Task: estimate the HSE06 hybrid DFT result for Cd5ZnSeS3Te2 [Cm] (-3% (010) biaxial strain).
Answer: volume 27 Å³/atom

Q: What does r2SCAN meta-GGA give for the lithium gold bismuth chloride LiAu2BiCl6 [R-3] (remark: doubtful)?
A: The hole mass (harmonic mean over directions) is 1.875 m_e.

Q: What does HSE06 hybrid DFT give for the Rb-In compound RbIn2 [Imma] (in the unit cell of CsIn2)?
A: The theoretical band gap is 0.0 eV.

Task: estimate the SevenNet-l3i5 (machine-learned potential) result for tetragonal rutile SnO2.
Answer: energy relative to the Cc structure -355.4 meV/atom

Task: estimate the DFT (PBEsol) result for the strontium lanthanum iron carbide Sr3LaFe4C4 [I4mm] (in the unit cell of Ca3LaFe4C4).
Answer: mean distance to the nearest neighbour 2.234 Å and mean distance from the Sr site to its 13 nearest neighbours 3.130 Å

Q: What does PET-MAD-S 1.6 (machine-learned potential) give for ordered Al0.8Ga0.2N [R-3m]?
A: The volume is 8 Å³/atom.

Task: estimate the PET-OMat-S (machine-learned potential) result for Mg5SSe4 [Immm].
Answer: lowest optical phonon at the zone centre (negative if imaginary) 86.79 cm⁻¹, mean lattice thermal conductivity at 300 K 4.738 W/(m K) and mean lattice thermal conductivity at 300 K with a single isotope of each element 4.792 W/(m K)

Q: What does r2SCAN+D4 give for CdSbO2Cl [P21/m]?
A: The volume is 18 Å³/atom.

Task: estimate the r2SCAN+D3(BJ)-ATM result for the barium chloride BaCl4 [P-1] (remark: without LO-TO splitting).
Answer: highest zone-center phonon frequency 406 cm-1

Task: estimate the GAM result for IrGaS [Pmn21].
Answer: transverse speed of sound in a polycrystal 2.566 km/s and elastic Debye temperature 326.0 K

Task: estimate the r2SCAN meta-GGA result for Ca4H6BrCl [C2/m] (-0.75% (010) biaxial strain).
Answer: theoretical band gap 2.1 eV

Task: estimate the DFT (PBEsol) result for the Ru-Mn compound RuMn [R-3m] (remark: not the ground state; doubtful).
Answer: density of states within about 0.2 eV of the Fermi level 1.496 states/eV per atom and mean Fermi velocity 3.385 10⁵ m/s

Task: estimate the r2SCANh result for SrCaS2 [P4/mmm] (+3% biaxial strain in the (001) plane, other dimensions held).
Answer: theoretical band gap 3.5 eV

Task: estimate the r2SCAN meta-GGA result for the lithium silver aluminum telluride LiAg2Al3Te6 [P31m].
Answer: mean electron effective mass 0.27 m_e

Q: What does r2SCAN meta-GGA give for the copper aluminum chloride CuAlCl4 [I-4]?
A: The lowest optical phonon at the zone centre (negative if imaginary) is 59.39 cm⁻¹.

Q: What does DFT (PBEsol) give for AgInGe2O6 [R3]?
A: The volume is 11 Å³/atom.

Task: estimate the PET-OMAD-S (machine-learned potential) result for WPd3Cu2 [P4/mmm].
Answer: volume 14 Å³/atom

Q: What does r2SCAN meta-GGA give for the Ta-Hf-Mo compound TaHfMo4 [P-3m1]?
A: The formation energy is 0.0 eV/atom.

Q: What does HSE06 hybrid DFT give for the zirconium silicide ZrSi2 [Cmmm]?
A: The theoretical band gap is 0.0 eV.
When ZrSi2 (Cmcm) is measured, the band gap is 0 eV (metallic, no gap).

Task: estimate the vdW-DF3-opt1 result for Ba2ZnSeO6 [Fm-3m] (-1.2% (001) biaxial strain).
Answer: volume 13 Å³/atom

Task: estimate the DFT (PBEsol) result for Mg3ZnGa2Al3 [P-62m].
Answer: volume 18 Å³/atom

Task: estimate the rVV10 result for Lu2PbF2 [R-3m].
Answer: theoretical band gap 0.0 eV

Q: What does PET-OMAD-S (machine-learned potential) give for the Mg-Zn-In compound MgZnIn [P-62m]?
A: The lowest optical phonon at the zone centre (negative if imaginary) is 49.79 cm⁻¹.

Task: estimate the r2SCAN+D3(BJ) result for LuBiO2I2 [P4mm] (remark: without LO-TO splitting).
Answer: highest zone-center phonon frequency 483 cm-1

Q: What does PET-MAD-S 1.6+D3(BJ) (machine-learned potential) give for ordered Cd0.25Hg0.75O [Pm] (-1% (010) biaxial strain)?
A: The energy relative to the unstrained cell is 1.760 meV/atom and the mean in-plane stress, positive in tension is -1.834 GPa.

Q: What does HSE06 hybrid DFT give for the Ti-Ir-Rh-Cd compound TiIrRhCd [I-4m2] (in the unit cell of TiIrRhIn)?
A: The lowest optical phonon at the zone centre (negative if imaginary) is 131.7 cm⁻¹.

Task: estimate the HSE06 hybrid DFT result for ZnCdSn2P3As [P1].
Answer: mean electron effective mass 0.08 m_e

Task: estimate the PET-MAD-S 1.6 (machine-learned potential) result for the La-Ag-Zn-Al compound LaAgZnAl2 [Imm2] (remark: without LO-TO splitting).
Answer: highest zone-center phonon frequency 306 cm-1

Task: estimate the DFT (PBEsol) result for BaCa2Al [P4/mmm].
Answer: elastic constant C13 12.39 GPa, elastic constant C33 33.74 GPa, elastic constant C44 13.26 GPa, Drude plasma energy (mean over directions) 3.560 eV, Drude plasma energy (in the basal plane) 3.792 eV and Drude plasma energy (along c) 3.042 eV

Q: What does optPBE-vdW give for the Y-Au-Ga compound Y2Au2Ga [Cmmm]?
A: The volume is 23 Å³/atom.

Q: What does HSE06 hybrid DFT give for Li2Be2PAs [P4mm]?
A: The volume is 14 Å³/atom.

Q: What does DFT (PBEsol) give for SrMg2Sb2 [P-3m1]?
A: The theoretical smallest direct gap is 1.535 eV.